When ordered PbS0.25Se0.25Te0.5 (space group Pm, monoclinic) is calculated with DFT (LDA) (remark: doubtful: it includes the strain energy of another functional's geometry), the formation energy per atom is -0.4 eV per atom.

We ran SevenNet-l3i5 (machine-learned potential) on AlHf2KOS5 (space group Amm2, orthorhombic) and found that its formation energy per atom is -1.6 eV per atom.

We ran DFT-PBEsol on AsBr2CsSn2 (space group P-6m2, hexagonal) and found that its formation energy per atom is -0.8 eV per atom.

We ran revTPSS on IrO8TiW2 (space group Cmm2, orthorhombic) (remark: doubtful: it includes the strain energy of another functional's geometry) and found that its formation energy per atom is -1.8 eV per atom.